Computed values

Crystal; Symmetry; System; Theory; Computed band gap [eV]; experimental value
platinum bismuth selenide (PtBiSe); P213; (001) facet, 9.7 Å thick film; MS-PBEl; 0.0; bulk PtBiSe (pyrite type): band gap = 0 eV (a metal, no gap)
Ra2GeO4; I4/mmm; -; PBEsol; 2.1; -
rubidium lithium aluminum fluoride (Rb2LiAlF6); P-3m1; (11-20) facet, 8.8 Å thick film; sX-LDA; 7.8; -
SrAuZn2Sn intermetallic; I4mm; (100) facet, 8.9 Å thick film; HSE06; 0.0; -